Computed values

At the rev-vdW-DF2 level, the reaction Ru(Me-amd)(CO)2* → Ru(Me-amd)(CO)* + CO* on Ru(0001) (Me-amd: N,N'-dimethylacetamidinate) shows a length of the breaking Ru-O bond in the transition state of 2.88 Å, an imaginary frequency of the transition state (magnitude, rigid slab) of 82 cm-1, a transition-state net Bader charge of the adsorbate of -0.65 e and a change in forward activation energy on including zero-point energy of 0.00 eV.